Calculated properties

| formula | symmetry | experiment | method | result |
|---|---|---|---|---|
| MnFe2AlC | C2/m | - | r²SCAN | mean atomic volume 11.5 Å³ per atom |
| PPdY | #194 | - | r²SCAN | average QTAIM atomic volume of Y 14.7 Å3; average QTAIM atomic volume of Pd 20.4 Å3; average QTAIM atomic volume of P 21.3 Å3 |
| Rb₃S₃V | #14 | - | r²SCAN+rVV10 | Rb 4p electron count per atom (filled states) 6.0; DOS-weighted average of E − E_VBM over occupied Rb 4p states -11.87 eV; V 3d electron count per atom (filled states) 3.7; DOS-weighted average of E − E_VBM over occupied V 3d states -2.01 eV; S 3p electron count per atom (filled states) 5.1; DOS-weighted average of E − E_VBM over occupied S 3p states -2.80 eV |
| AlGe₇Hf₄ | #119 | - | r²SCAN | average net Bader charge per Hf atom 1.43 e; average net Bader charge per Al atom 0.79 e; average net Bader charge per Ge atom -0.93 e |
| F₆InNi | #2 | - | r²SCAN+U | elastic tensor component C11 61.4 GPa; elastic tensor component C12 5.0 GPa; elastic tensor component C13 29.9 GPa; elastic tensor component C22 68.1 GPa; elastic tensor component C23 41.3 GPa; elastic tensor component C33 102 GPa |
| Ca₄CrFe₃O₁₀ | #14 | - | r²SCAN+U | elastic tensor component C44 66.7 GPa; elastic tensor component C55 69.5 GPa; elastic tensor component C66 58.2 GPa; elastic tensor component C15 2.3 GPa; elastic tensor component C25 0.2 GPa; elastic tensor component C35 -0.7 GPa |
| Au₆ZnZr | #12 | - | r²SCAN | Zr 4d electron count per atom (filled states) 3.1; occupied Zr 4d band center relative to the Fermi level -3.13 eV; Au 5d electron count per atom (filled states) 9.7; occupied Au 5d band center relative to the Fermi level -4.84 eV; Zn 3d electron count per atom (filled states) 10; occupied Zn 3d band center relative to the Fermi level -7.66 eV |
| AcAsO₄ | #14 | - | r²SCAN | electric field gradient (EFG) Vzz at actinium nuclei 24.7 ×10²¹ V/m²; asymmetry parameter η of the Ac EFG tensor 0.47; electric field gradient (EFG) Vzz at arsenic nuclei -3.27 ×10²¹ V/m²; asymmetry parameter η of the As EFG tensor 0.53; As quadrupolar coupling magnitude 24.6 MHz; highest-frequency As NQR line 12.9 MHz |
| AsSc₆Se₅ | #12 | - | r²SCAN | color coordinate L* 50; CIELAB a* (+ red, − green) 33; CIELAB b* 7; CIELAB chroma C* 34 |
| MnO₄Sn | #65 | - | r²SCAN+U | E_f -1.85 eV atom⁻¹ |
| C₁₂H₁₄N₂O₄Zn | #2 | - | r²SCAN+rVV10 | energy spacing of the two uppermost valence bands 0.14 eV |
| AgAl₄ | #87 | - | r²SCAN | absorption cross section per unit volume of a small sphere in water from 400 to 700 nm 6.2 μm²/μm³; absorption cross section per unit volume of a small sphere in water from 700 to 1350 nm 1.5 μm²/μm³ |
| ordered Mg₀.₂₅Zn₀.₇₅F₂ | #8 | - | r²SCAN | B/G 4.56; longitudinal sound velocity 5.45 km/s; shear wave velocity 2.25 km/s; Debye velocity 2.54 km/s; characteristic Debye temperature Θ 320 K; minimum lattice thermal conductivity 0.99 W m⁻¹ K⁻¹ |
| Ga₂PdSr₂Zn | #72 | - | r²SCAN | modulus of elasticity in shear 22.8 GPa; Young's modulus 57.7 GPa; Poisson coefficient 0.26; mass density 5.51 g/cm^3; inverse volume compressibility 40.4 GPa; AU 0.58 |
| CaMg₂Ni₂ | #139 | - | r²SCAN | Mg quadrupolar coupling magnitude 0.383 MHz; highest-frequency Mg NQR line 0.115 MHz; electric field gradient (EFG) Vzz at nickel nuclei 2.44 ×10²¹ V/m²; asymmetry parameter η of the Ni EFG tensor 0.00; Ni quadrupolar coupling magnitude 9.55 MHz; highest-frequency Ni NQR line 4.78 MHz |
| Bi₃Mg₂O₁₄Sb₃ | #166 | - | r²SCAN | DOS effective mass md* of the conduction band 0.96 m_e; effective density of states at the conduction band edge at room temperature 2.3e+19 cm⁻³; ΔE to next CB 0.29 eV; hole effective mass 4.6 m_e; mdh* 8.4 m_e; effective DOS Nv (T = 300 K) 6.1e+20 cm⁻³ |
| AmO₁₅Sr₄Ti₅ | #12 | - | r²SCAN+U | saturation magnetisation μ_0M_s 0.27 T; electron spin polarisation at εF 71 % |
| Ag3HfBr2F6 | C2/m | - | r²SCAN | DOS(EF) 0.36 per eV per atom |
| GeHg₂O₄ | #70 | - | r²SCAN | r2SCAN gap without SOC 1.58 eV |
| AgCl₃KTl | #11 | - | r²SCAN+rVV10 | hole effective mass at 5 degrees from the crystallographic c direction 2.6 m_e; hole eff. mass (b direction) 3.2 m_e; valence-band hole effective mass at an angle of 5° to the reciprocal axis a* 22 m_e |
| Hg2Mo2TeO9 | P21/c | - | r²SCAN shifted to the HSE06 gap | refractive index at 589 nm for light polarized along b 2.41; index of refraction at 589 nm for light polarized 41° from the c-axis 2.41; RI at 589 nm (vibration direction 38° from a) 2.60 |
| Br₃F₆V | #2 | - | r²SCAN+rVV10 | V 3d electron count per atom (filled states) 2.6; DOS-weighted average of E − E_VBM over occupied V 3d states -5.47 eV; Br 4p electron count per atom (filled states) 4.6; DOS-weighted average of E − E_VBM over occupied Br 4p states -2.30 eV; F 2p electron count per atom (filled states) 5.4; DOS-weighted average of E − E_VBM over occupied F 2p states -3.80 eV |
| AsCu₃S₄ | #215 | AsCu3S4 (phase not stated): band gap 1.24 eV (298 K) | HSE | computed band-gap energy 0.00 eV |
| AgCl₆Na₂Sn | #146 | - | r²SCAN+rVV10 | real relative permittivity (n² − k²) at 633 nm 1.1; absorptive part ε2 of the complex permittivity for 633 nm light 1.9 |